[DFT-PBEsol] zirconium digermanide (ZrGe2) [Cmcm]: shear modulus G = 80 GPa, Young's modulus E = 197 GPa
[r²SCAN+rVV10] Cd2SnSiAs4 [I-4]: equilibrium crystal shape (ECS) elongation = 1.02, flatness of the Wulff construction = 1, dominant facet family's share of the equilibrium crystal shape (ECS) area = 40 %, average surface energy of the equilibrium crystal shape = 0.76 J m-2, energy of formation of a 5 nm nanocrystal = -0.028 eV/atom, sphericity of the Wulff shape = 0.95
[r²SCAN+rVV10, for its lowest face] Ag2CdSiS4 [I-4]: surface energy γ = 0.52 J m-2
[r²SCAN+rVV10] YSb3Te6 [P21/m]: E_f = -0.5 eV/atom
[r²SCAN+rVV10] 1T-cobalt ditelluride: ρ_calc = 7.72 g/cm^3, energy relative to the most stable decomposition products = 22 meV per atom, cohesion energy = 3.47 eV/atom, total DOS at the Fermi energy = 0.45 per eV per atom; vs measured: CoTe2 (marcasite, Pnnm): density 8 g/cm³ (from X-ray cell), cohesive energy 3.1 eV per atom (atomization enthalpy at 298 K, emf cell)
[DFT-r2SCAN] Ti4ZnAl11 [P4mm]: total magnetic moment per atom = 0.0 Bohr magnetons per atom
[r²SCAN+U] NiAsO3 [P-31m], neutral Ni vacancy: total magnetic moment difference (cell with one vacancy minus perfect cell) = 1.96 μ_B
[r²SCAN+rVV10] ZnIn2GeN4 [Pmn21]: volume = 13 A^3/atom
[DFT-PBEsol] YSc2Te [Cmcm]: calculated band-gap energy = 0.0 eV
[r²SCAN+rVV10] Ag2In2Te3S [C2]: ρ_calc = 5.79 g/cm^3, energy relative to the most stable decomposition products = 22 meV per atom, cohesion energy = 3.15 eV/atom
[DFT-r2SCAN] magnesium dimolybdate (MgMo2O7) [P21/c], chlorine at an interstitial site: binding energy (BE) of one additional Cl atom = -1.15 eV, ΔV on adding one Cl atom = 11.3 Å3, change in total magnetization of the cell upon insertion of one Cl atom = 1 μ_B
[the study of doping limits (r²SCAN, against HSE06's band edges)] double perovskite Ca2ScSbO6: E_C − E_F at the n-type doping limit = 1.62 eV, p-type dopability limit above the valence band edge = 1.57 eV